crystal	symmetry	system	method	result
AuI	P3̄m1	-	HSE06+D3	lowest zone-centre optic mode frequency (negative when imaginary) -42.67 cm⁻¹
Cd₃MgS₃Te	R3m	-	LC-ωPBE	lowest zone-centre optic mode frequency (negative when imaginary) 53.87 cm⁻¹
Pb3CdSe2Te2	R3m	-	DFT-LDA	lowest zone-centre optic mode frequency (negative when imaginary) 41.90 cm⁻¹
Rb2CuBr3Cl	Amm2	on the lattice of Rb2AgBr3Cl	r2SCAN meta-GGA	lowest zone-centre optic mode frequency (negative when imaginary) 40.94 cm⁻¹
Ta₂GaC	R3m	-	GGA-PBEsol	lowest zone-centre optic mode frequency (negative when imaginary) 110.8 cm⁻¹; ρ_ab (phonon-limited, 300 K) 11.53 μΩ-cm; e-ph resistivity at room temperature (I ∥ c) 61.51 μΩ-cm; electron-phonon mass enhancement parameter λ 0.368; electronic MFP λ_e (T = 300 K) 8.710 nm
MgInGa4S8	F-43m	-3% uniaxial strain along [111]	r2SCAN meta-GGA	lowest zone-centre optic mode frequency (negative when imaginary) 67.82 cm⁻¹
Sn₂TiSe₆	C2/m	-	r2SCAN+rVV10	lowest zone-centre optic mode frequency (negative when imaginary) -109.6 cm⁻¹
MoSi2-type Ti₂Zn	-	-	GGA-PBEsol	lowest zone-centre optic mode frequency (negative when imaginary) 191.4 cm⁻¹
α-VIr	Cmmm	-	HSE12s	lowest zone-centre optic mode frequency (negative when imaginary) 133.6 cm⁻¹
V₂SbS	R3m	-	MACE-MPA-0 (machine-learned potential)	lowest zone-centre optic mode frequency (negative when imaginary) 97.26 cm⁻¹
Ge₄SSe₂Te	C2/m	-	PET-OMAD-S (machine-learned potential)	lowest zone-centre optic mode frequency (negative when imaginary) -94.39 cm⁻¹
InGa₄P₃Sb₂	R3m	on the lattice of InGa4As3Sb2	SevenNet-l3i5 (machine-learned potential)	lowest zone-centre optic mode frequency (negative when imaginary) 37.73 cm⁻¹
MgLa₃O	Pm3̄m	-	GGA-PBEsol	lowest zone-centre optic mode frequency (negative when imaginary) 77.34 cm⁻¹
Ga₃AlP₂Sb₂	R3m	-1.2% uniaxial strain along [11-20]	PET-OMAD-S (machine-learned potential)	lowest zone-centre optic mode frequency (negative when imaginary) 37.75 cm⁻¹
Ga3NAs2	P3m1	+2.4% biaxial strain in the (10-10) plane, other dimensions held	GGA-PBEsol	lowest zone-centre optic mode frequency (negative when imaginary) 56.77 cm⁻¹
CaCdZn₂S₄	Amm2	+1.5% uniaxial strain along [100]	r2SCAN meta-GGA	lowest zone-centre optic mode frequency (negative when imaginary) 50.72 cm⁻¹; one-third of the trace of the high-frequency dielectric tensor 5.011; n_∞ (orientational average) 2.239